{"formula": "cubic BaCl2", "sg": "Fm-3m", "xc": "LDA", "hole mass (harmonic mean over directions) [m_e]": 1.056}
{"formula": "TaVSi", "sg": "P3m1", "xc": "PBEsol", "remark": "without LO-TO splitting", "highest zone-center phonon [cm-1]": 412}